compound; case; theory; product-state bond length of the newly formed Sn–Ge bond [angstrom]; product-state bond length of the newly formed Cl–Ge bond [angstrom]
otherwise H-covered Si(001)-2×1; reaction SnCl4(g) → SnCl3* + Cl* (dissociative adsorption) at neighbouring atoms of two dimers in one row (bare Ge and bare Ge), 2.36 nm² cell; r²SCAN+rVV10; 2.62; 2.18